4H-silicon carbide [P6₃mc], S–S defect pair (S_C–S_C), 4H polytype, charge 0, Cs symmetry, atom: the defect's S, with 4 Si as neighbours / RPBE at r2SCAN's lattice / highest local vibrational mode (LVM) frequency with only this atom allowed to move 404 cm-1
h-boron nitride [P6₃/mmc], O–Si defect pair (O_N–Si_B), at the measured lattice, charge -2, C1 symmetry, atom: the defect's O, with 2 B as neighbours / DFT-PBEsol / highest local vibrational mode (LVM) frequency with only this atom allowed to move 850 cm-1